First-principles data

Formula & Space group & Method & Result \\
\hline
MgLa4Ga & P4/mmm, no. 123 & PET-MAD-S 1.6 (machine-learned potential) & GH 10.85 GPa; aggregate Young's modulus Y (VRH) 28.96 GPa; second-order elastic constant C11 48.44 GPa; second-order elastic constant C12 37.12 GPa; second-order elastic constant C13 28.04 GPa; second-order elastic constant C33 25.00 GPa \\
LuGaCO & R-3m, no. 166 & SevenNet-l3i5+D3(BJ) (machine-learned potential) & GH 84.09 GPa; aggregate Young's modulus Y (VRH) 213.6 GPa; second-order elastic constant C11 283.2 GPa; second-order elastic constant C12 95.63 GPa; second-order elastic constant C13 100.4 GPa; second-order elastic constant C33 236.3 GPa \\
Ga5P4As & I-4m2, no. 119 & GFN1-xTB (tight binding) & GH 37.44 GPa; aggregate Young's modulus Y (VRH) 94.60 GPa; second-order elastic constant C11 123.0 GPa; second-order elastic constant C12 28.04 GPa; second-order elastic constant C13 49.00 GPa; second-order elastic constant C33 101.6 GPa \\
RhNiSb & P4/nmm, no. 129 & PET-OMat-S (machine-learned potential) & GH 36.63 GPa; aggregate Young's modulus Y (VRH) 102.1 GPa; second-order elastic constant C11 192.1 GPa; second-order elastic constant C12 164.9 GPa; second-order elastic constant C13 116.5 GPa; second-order elastic constant C33 271.4 GPa \\
Mo2SiGe & Cmmm & PET-OMat-S (machine-learned potential) & GH 52.68 GPa; aggregate Young's modulus Y (VRH) 143.3 GPa; polycrystalline Poisson's ratio ν (Hill average) 0.360; polycrystalline longitudinal sound velocity 5.490 km s⁻¹; transverse acoustic velocity vT in polycrystalline form 2.567 km s⁻¹; Debye temperature from elastic constants 347.4 K \\
Cs6H4IBr & C2/m & MACE-MPA-0 (machine-learned potential) & GH 6.43 GPa; aggregate Young's modulus Y (VRH) 16.30 GPa; highest zone-center phonon frequency of the computed cell 608.9 cm^-1; ΔE_mix vs. P-3m1 Cs3H2Br and P-3m1 Cs3H2I 2.128 meV/atom; polycrystalline Poisson's ratio ν (Hill average) 0.267; polycrystalline longitudinal sound velocity 2.369 km s⁻¹ \\
InGa2Sb2As & Imm2 & DFT (PBEsol) & GH 29.61 GPa; aggregate Young's modulus Y (VRH) 74.84 GPa; polycrystalline Poisson's ratio ν (Hill average) 0.264; Vickers hardness (empirical model) 4.471 GPa; polycrystalline longitudinal sound velocity 4.066 km s⁻¹; transverse acoustic velocity vT in polycrystalline form 2.303 km s⁻¹ \\
Nb3W2Mo4 & P-3m1, no. 164 & DFT (PBEsol) & GH 108.9 GPa; aggregate Young's modulus Y (VRH) 286.4 GPa; second-order elastic constant C11 401.1 GPa; second-order elastic constant C12 175.8 GPa; second-order elastic constant C13 203.2 GPa; second-order elastic constant C33 353.8 GPa \\
Ca2CdSbBi & Cmc21 & DFT (PBEsol) & GH 22.72 GPa; aggregate Young's modulus Y (VRH) 56.76 GPa; polycrystalline Poisson's ratio ν (Hill average) 0.249; polycrystalline longitudinal sound velocity 3.381 km s⁻¹; transverse acoustic velocity vT in polycrystalline form 1.954 km s⁻¹; Debye temperature from elastic constants 209.7 K \\
A15 Ta3Pt & - & MACE-MPA-0 (machine-learned potential) & GH 105.2 GPa; aggregate Young's modulus Y (VRH) 282.9 GPa; second-order elastic constant C11 493.6 GPa; second-order elastic constant C12 210.6 GPa; second-order elastic constant C44 86.06 GPa; polycrystalline Poisson's ratio ν (Hill average) 0.345 \\
Ta2V2CN3 & Pmm2, no. 25 & MACE-MPA-0 (machine-learned potential) & GH 145.1 GPa; aggregate Young's modulus Y (VRH) 380.4 GPa; polycrystalline Poisson's ratio ν (Hill average) 0.311; polycrystalline longitudinal sound velocity 7.045 km s⁻¹; transverse acoustic velocity vT in polycrystalline form 3.690 km s⁻¹; Debye temperature from elastic constants 568.7 K \\
Ca6ZrSe2S6 & Fm-3m & PET-OMat-S (machine-learned potential) & GH 31.80 GPa; aggregate Young's modulus Y (VRH) 78.05 GPa; second-order elastic constant C11 102.5 GPa; second-order elastic constant C12 20.25 GPa; second-order elastic constant C44 26.74 GPa; polycrystalline Poisson's ratio ν (Hill average) 0.227 \\